{"formula": "clean (10-10)-oriented GaN surface", "case": "surface N atom (bonded to 3 Ga, and to Al of the adsorbate; 0.1 Å above the adsorbate-free surface's top heavy atom) beside reacted AlMe2(OiPr) (split into C4H10AlO (on Ga and N) and CH3 (on Ga)), adsorbed at a surface density of 1.01 × 10¹⁴ per cm²", "xc": "r²SCAN ΔSCF on r²SCAN+rVV10 geometries", "remark": "its lab check passed, but had no case like this; other products may be lower", "N 1s core-level binding energy (CLBE, from the surface's pre-adsorption vacuum level, aligned to one measured peak) [eV]": 401.97, "nitrogen 1s core-electron binding energy shift (ΔCEBE) from the same level in the substrate [eV]": 0.18, "initial-state contribution to the N 1s core-level shift relative to the substrate peak [eV]": 0.21, "N 1s final-state shift vs. the substrate line [eV]": -0.03}
{"formula": "β-Si₃N₄(10-10) surface with 4.5 NH₂ and 4.5 NH groups per nm²", "case": "surface N atom (bonded to 2 H and Si, and to Zn of the adsorbate; donating 2 H bonds to N; level with the adsorbate-free surface's top heavy atom) beside intact adsorbed ZnEt2, adsorbed at a surface density of 0.76 × 10¹⁴ per cm²", "xc": "HSE06 ΔSCF on r²SCAN+rVV10 geometries", "remark": "its lab check passed, but had no case like this", "N 1s core-level binding energy (CLBE, from the surface's pre-adsorption vacuum level, aligned to one measured peak) [eV]": 402.43, "nitrogen 1s core-electron binding energy shift (ΔCEBE) from the same level in the substrate [eV]": 1.03}
{"formula": "OH/H-terminated Si(100)-(2×1) (one of each per dimer, all OH on the same side of the dimer row)", "case": "N atom (in C12H31MoN4; bonded to 2 C and Mo; accepting an H bond from O) of reacted Mo(NtBu)2(NMe2)2 (turned into C12H31MoN4 (with H from the slab, on O)), adsorbed at a surface density of 0.42 × 10¹⁴ per cm²", "xc": "r²SCAN ΔSCF on r²SCAN+rVV10 geometries", "remark": "its lab check passed, but had no case like this; the surface is metastable, as it has a lower form; other products may be lower", "N 1s core-level binding energy (CLBE, from the surface's pre-adsorption vacuum level, aligned to one measured peak) [eV]": 402.31}
{"formula": "bare TiN(100)", "case": "N atom (in C12H29N3Ta; bonded to C and Ta, and to Ti of the surface) of the adsorbed product of the step Ta(NtBu)(NEt2)3 → Ta(NtBu)(NEt2)2* + NEt2*, coverage 0.86 per nm²", "xc": "PBEsol ΔSCF on r²SCAN+rVV10 geometries", "remark": "its lab check passed, but had no case like this; the product may have lower forms; the hole is probably overscreened in this small cell", "binding energy of the N 1s photoemission line (zero at the Fermi level, calibrated using one measured line) [eV]": 397.62, "nitrogen 1s core-electron binding energy shift (ΔCEBE) from the same level in the substrate [eV]": 0.19}